| Compound | Case | Method | Remark | Result |
|---|---|---|---|---|
| α-cristobalite SiO2(101) with 4.9 single silanols per nm² | band of the antisymmetric C-H stretch of CH3 bonded to Si (6 modes per cell) at the reacting site before the step O-SiMe3* + ZrCp(NMe2)3 → O-Zr(C5H5)(NMe2)2* + SiMe3(NMe2) (earlier: SiMe3(NMe2) binds at O-H and loses NMe2 as HNMe2), 1.6 nm² cell | r²SCAN+rVV10 | such values missed their lab check in r2SCAN+rVV10 | lowest harmonic frequency in the band 3089 cm^-1; maximum harmonic wavenumber among the band's modes 3098 cm^-1; harmonic infrared absorption frequency for surface-normal polarisation 3097 cm^-1; IR frequency in the harmonic approximation, with the E-field along the surface 3091 cm^-1 |
| hydroxylated α-Al2O3(0001), with 15.3 bridging OH per nm² | band of the O-H stretch of weakly hydrogen-bonded OH bonded to two Al (2 modes per cell) at the reacting site before the step O-H* + O-HfCl3* → (O)2HfCl2* + HCl (earlier: HfCl4 binds at O-H and loses Cl as HCl), 1.4 nm² cell | r²SCAN+rVV10 | such values missed their lab check in r2SCAN+rVV10 | lowest harmonic frequency in the band 3728 cm^-1; maximum harmonic wavenumber among the band's modes 3738 cm^-1 |
| Ir(111) with no preadsorbed species | band of the antisymmetric deformation of CH3 bonded to N (mixed with the umbrella of CH3 bonded to N; the higher in wavenumber of 2 such; 16 modes per cell) at the reacting site after the step Hf(NMe2)4 → Hf(NMe2)3* + NMe2*, 1.0 nm² cell | r²SCAN+rVV10 | such values missed their lab check in r2SCAN+rVV10; the product may have lower forms | lowest harmonic frequency in the band 1413 cm^-1; maximum harmonic wavenumber among the band's modes 1501 cm^-1 |
| bare p(2x2) Si(100) slab with buckled Si–Si dimers | band of the antisymmetric Si-C stretch of CH3 bonded to Si (mixed with the rock of CH3 bonded to Si; 2 modes per cell) at the reacting site after the step SiMe3(NMe2) → SiMe3* + NMe2*, 1.2 nm² cell | r²SCAN+rVV10 | the product may have lower forms | lowest harmonic frequency in the band 684 cm^-1; maximum harmonic wavenumber among the band's modes 698 cm^-1 |